| compound | symmetry | case | theory | result |
|---|---|---|---|---|
| Ga₄Sb₃As(102) surface | I4̄2m | - | r2SCAN | surface formation energy 0.58 J/m^2 |
| CaCu₃Ir₄O₁₂ | Im3̄ | compare: mixture | RPBE against the same mixture relaxed again | RPBE reaction energy for formation from the competing phases 77 meV per atom |
| cubic perovskite SrNbO₃ | Pm3̄m | neutral O vacancy (V_{O}), O-rich | r2SCAN | E_form 6.42 eV |
| CdZn₃S₄ | P4̄3m | - | HSE06+D3 | net spin moment 0.00 Bohr magnetons per atom |
| AgIn₂AsS₂ | I4̄m2 | Na interstitial (Naᵢ) | the study of a defect (r2SCAN+rVV10, against HSE06's band edges) | defect formation energy at mid-gap under the most favorable growth conditions 0.90 eV; energy to form the interstitial from its elemental reservoir at a mid-gap Fermi level -1.21 eV |
| Bi2Sn3Se6 | R-3m | - | r2SCAN+rVV10 | shear modulus G 25 GPa; tensile modulus 62 GPa |
| ZrSn(BO3)2 | R-3 | - | HSE06 | calculated lowest direct bandgap 4.69 eV; density ρ 4.46 g/cm³; formation energy ΔE_cp relative to the most competing phases 76 meV per atom |
| Y24Cu7VO48 | P1 | - | r2SCAN+U | compression modulus 149 GPa |
| CaMg2F6 | C2/m | - | r2SCAN | atomic volume 13.1 Å³/atom |
| Cs₂Sn₂ICl₅ | Amm2 | S-for-Cl substitution (S_{Cl}) | the study of a defect (r2SCAN+rVV10, against HSE06's band edges) | defect formation energy at mid-gap under the most favorable growth conditions -0.14 eV |
| MgHgSnSe₄(001) surface | I4̄ | - | r2SCAN+rVV10 | surface formation energy 0.40 J/m^2 |
| YPd₂Si₂(116) surface | I4/mmm | - | r2SCAN | surface formation energy 1.51 J/m^2 |
| Lu₃BiSe₂ | P3̄m1 | - | r2SCAN+rVV10 | compression modulus 81 GPa |
| Hf4TaN4 | I4/m | dilute Y solute | r2SCAN | Y solution enthalpy -0.19 eV; solution energy of Y at the solubility limit 0.72 eV; relaxation volume of the Y solute 4.5 Å^3 |
| In3AsP2 | Cc | - | HSE06 | calculated lowest direct bandgap 1.07 eV; calculated band gap including spin-orbit coupling 1.01 eV |
| In₃AlO₆ | R3̄ | - | r2SCAN | shear modulus G 78 GPa; tensile modulus 205 GPa |